DFT results

Task: estimate the PBEsol (partly with r2SCAN force constants) + T-matrix and Boltzmann transport result for Sc_In in zincblende InAs (N_defect = 1E+20 cm-3, zero defect charge) (remark: the same calculation in r2SCAN missed its lab check; the host's gap nearly or wholly closes in this functional).
Answer: mean inverse phonon lifetime at 0.5 THz from the defect mass difference alone 0.027 ns⁻¹, mean inverse phonon lifetime at 1 THz from the defect mass difference alone 0.68 ns⁻¹, mean inverse phonon lifetime at 1.5 THz from the defect mass difference alone 11 ns⁻¹ and mean inverse phonon lifetime at 2 THz from the defect mass difference alone 26 ns⁻¹

Task: estimate the r2SCAN on HSE06 geometries result for Cu_i in quartz (SiO2) in P3_221 (charge +2, spin 1/2, about C1 symmetry, nucleus: O with 2 Si at 1.65 to 1.67 Å and 1 Cu at 2.26 Å, 2.26 Å from the atom with the most spin).
Answer: net unpaired spin inside the atomic Voronoi polyhedron 0.043 electrons

Q: What does PBE0-D3(BJ)/SMD//B3LYP-D4 give for Si–N bond cleavage by aqueous HF2⁻ in the silicon nitride cluster model Si(NH2)3-NHSi(OH)3 (3 extra explicit H2O, [etchant] = 1 M, associative pathway) (remark: this method missed its lab check)?
A: The ΔG(separated reactants → reactant complex) at 25 °C is -4.4 kJ mol⁻¹, the Gibbs free energy change at 25 °C from the separated reactants to transition state 1 (Si-F bond-forming step) is 22.1 kJ mol⁻¹, the Gibbs free energy at 25 °C of adduct intermediate Int1 referenced to the infinitely separated reactants is -24.3 kJ mol⁻¹, the ΔG‡ of TS2 (2 H transfers) measured from the separated reactants at 25 °C is 16.5 kJ mol⁻¹, the ΔG(IM2) relative to isolated reactants (adduct, T = 25 °C) is -17.0 kJ mol⁻¹ and the TS3 free energy referenced to the free reactants (H transfer, 25 °C) is -3.5 kJ mol⁻¹.

Q: What does rev-vdW-DF2 give for an ordered monolayer of the thiol C12H10S (R-SH → RS* + H*, R = biphenyl-4-yl, H* on a surface anion) on bare (111)-oriented Cu2O surface (remark: this kind of calculation missed its lab check; a non-stoichiometric surface may be more stable; at one density or more, the molecules pull a cation off the surface, and may etch it; at one density or more, includes a rearrangement of the surface)?
A: The grafting density σ with the lower energy per molecule (tested at 3.23 and 4.84) is 3.23 molecules/nm².

Task: estimate the ωB97M-V/SMD//B3LYP-D4 result for aqueous-phase Ge-O bond scission by HBr in the SiGe oxide model cluster Ge(OH)3-OSiH3 (3 more waters included explicitly, 1 mol dm⁻³ etchant with its components already associated, proceeds associatively) (remark: this method missed its lab check).
Answer: electronic energy of the reactant complex relative to the isolated reactants -49.8 kJ mol⁻¹, ΔE_elec of TS1 (Ge–Br formation, 2 H transfers) vs. separated reactants -16.2 kJ mol⁻¹, electronic energy of INT (adduct) relative to infinitely separated reactants -25.2 kJ mol⁻¹, electronic energy of TS2 (Ge-O bond cleavage) relative to the separated reactants -19.2 kJ mol⁻¹ and E_elec(PC) rel. to isolated reactants -32.6 kJ mol⁻¹

Q: What does BEEF-vdW on rescaled rev-vdW-DF2 geometries give for one O atom replacing one Si atom 0.6 Å under the Si-terminated (111) face of TiSi2 in the C54 structure (lattice constants ordered a < b < c, oxygen displaced from the site upon relaxation) (remark: the same calculation in rev-vdW-DF2 missed its lab check on pure metals; the clean surface is partly reconstructed)?
A: The substitution energy ΔE_sub (O reservoir: H2O gas minus H2, Si reservoir: solid Si) is -0.39 eV and the ΔE_seg (this site minus the equivalent site at 4.4 Å depth) is -2.27 eV.

Task: estimate the r2SCAN+rVV10 result for the band of the rock of AsH2 bonded to Si (one mode per cell) at the reacting site after the step AsH3(g) → AsH2* + H* (at the two atoms of one dimer (bare Si and bare Si)) on clean Si(001)-2×1 (2.4 nm² cell) (remark: the product may have lower forms).
Answer: vibrational frequency in the harmonic approximation 638 cm⁻¹ and harmonic frequency of the deuterated isotopologue (D replacing H) 467 cm⁻¹

Q: What does HSE06 give for tetragonal Hf3Ge2 in P4/mbm (relaxed using the r2SCAN functional)?
A: The G/A (ballistic) across (001) is 0.496 ×10¹⁵ S/m², the G/A (ballistic) across (100) is 0.423 ×10¹⁵ S/m², the G/A (ballistic) across (110) is 0.395 ×10¹⁵ S/m², the G/A (ballistic) across (101) is 0.499 ×10¹⁵ S/m² and the G/A (ballistic) across (111) is 0.486 ×10¹⁵ S/m².

Q: What does PBE0-D3(BJ) on r2SCAN+rVV10 geometries give for one Ar atom in TiO2 glass (at one supercell's bottleneck, ringed by 5 Ti and 5 O atoms and centred 1.46 Å from the nearest atom of the empty host, with a closest Ar–O contact of 2.40 Å) (remark: not checked against measurements; a learned potential made the glass; bonds of the glass change; a lower path may be missing)?
A: The overall permeation barrier along the optimal minimum-energy path (MEP) through the glass, referenced to the isolated gas species is 4.46 eV and the diffusion barrier (highest point on the lowest-barrier path through the glass, relative to the lowest-energy site) is 3.42 eV.

Task: estimate the ωB97X-D3(BJ) result for gaseous SnBrI3 (name: bromotriiodotin).
Answer: zero point energy (ZPE) 0.079 eV, lowest harmonic vibrational wavenumber 46 cm⁻¹ and highest ν_harm 286 cm⁻¹

Task: estimate the PBEsol result for Y_B in zincblende BN (electrically neutral) (remark: from a small supercell, whose images affect the defect strongly).
Answer: onsite force constant Φii of the yttrium atom along any direction 37.1 eV/Å²

Q: What does scalar-relativistic MP2 give for a single gas-phase pair of neutral N and Co atoms (lowest-lying state found, unrestricted orbitals) (remark: less sure, as one determinant describes the pair poorly; unlike r2SCAN's)?
A: The net number of unpaired spins at a separation of 0.45 Å is 4.

Q: What does r2SCAN give for an O atom (bonded to 3 In; 2.81 Å from the defect) at interstitial H (charge -1; as H on metal; nearest metals In at 1.9 Å, In at 2.0 Å, In at 2.8 Å, In at 2.8 Å and In at 3.3 Å) in In2O3 in the amorphous phase (remark: not checked against measurements; a learned potential made the glass; usually not the lowest form at this charge; without the cell's charged background, about 0.2 eV higher per unit of positive charge; with the core hole its sign may differ)?
A: The O 1s binding energy shift without final-state effects, relative to the O average in the defect-free film is -0.40 eV and the O 1s binding energy shift in the initial-state approximation, relative to the same atom without the defect is 0.13 eV.

Q: What does harmonic transition-state theory on r2SCAN+rVV10//rev-vdW-DF2 give for Al(C2H5)3* dissociation to Al(C2H5)2* + C2H5* on Al3Ta(110)-Al (remark: the same calculation in rev-vdW-DF2 missed its lab check on barriers; it probably has a faster way to split; an earlier saddle may be higher)?
A: The decadic logarithm of the forward rate coefficient in s⁻¹ at 200 °C is 11.8, the decadic logarithm of the forward rate coefficient in s⁻¹ at 300 °C is 12.2, the decadic logarithm of the forward rate coefficient in s⁻¹ at 400 °C is 12.3, the 300 °C reverse rate constant per site at unit coverages, log10(k/s⁻¹) is 12.9 and the log10 of the reactive sticking coefficient at 300 °C is 0.0.

Task: estimate the RPBE//r2SCAN+rVV10 result for the reaction SiH3* → SiH* + H2(g) (elimination from an adsorbed fragment; the group's H leaves with one of its own H atoms) at two bonded surface atoms (Ge-SiH3 and Ge-H) on otherwise H-terminated Si(110) (cell cross-section 1.25 nm² parallel to the surface) (remark: not checked against measurements).
Answer: energy of reaction to the separated products 1.76 eV, reaction energy with products still adsorbed 1.79 eV and desorption energy of the gaseous product -0.03 eV

Q: What does RPBE//rev-vdW-DF2 give for the reaction Pt(CH3)3(Cp)* → Pt(CH3)2(Cp)* + CH3* on Si-terminated PtSi(011) (axes b < a < c) (remark: this method puts whole depositions too far uphill)?
A: The reaction energy with each species adsorbed separately is -2.26 eV.